Cu2CdSnTe2S2 (space group Fmm2) by hybrid DFT (HSE06) => calculated least direct gap 0.56 eV, calculated band gap with spin-orbit coupling 0.49 eV, calculated least direct gap with spin-orbit coupling 0.49 eV
CaBi2O(PO4)2 (space group Pnma) by hybrid DFT (HSE06) => calculated least direct gap 3.91 eV, calculated band gap with spin-orbit coupling 3.36 eV, calculated least direct gap with spin-orbit coupling 3.39 eV
AlTa4Te6Se2 (space group Imm2) by hybrid DFT (HSE06) => calculated least direct gap 0.64 eV
C16H14O2S (space group P-1) by hybrid DFT (HSE06) => calculated least direct gap 2.37 eV, calculated band gap with spin-orbit coupling 2.37 eV
barium hafnium selenide (BaHfSe3) (space group Cmcm) by hybrid DFT (HSE06) => calculated least direct gap 1.15 eV, calculated band gap with spin-orbit coupling 0.93 eV, calculated least direct gap with spin-orbit coupling 0.99 eV
MgGeP2 (magnesium germanium diphosphide) (space group I-42d) by GW (G0W0@r2SCAN) => calculated least direct gap 2.31 eV, quasiparticle weight at valence top 0.76, quasiparticle weight at conduction bottom 0.79, calculated band gap with spin-orbit coupling 2.31 eV, calculated least direct gap with spin-orbit coupling 2.31 eV; vs measured: MgGeP2 (sphalerite, F-43m): band gap 2.0 eV
bismuth copper oxide (BiCuO3) (space group Pnma) by GW (G0W0@r2SCAN) => calculated least direct gap 1.44 eV, quasiparticle weight at valence top 0.68, quasiparticle weight at conduction bottom 0.67, calculated band gap with spin-orbit coupling 1.45 eV, calculated least direct gap with spin-orbit coupling 1.45 eV
NiBr2F8 (space group P-1) by r2SCAN+rVV10 => calculated least direct gap 2.78 eV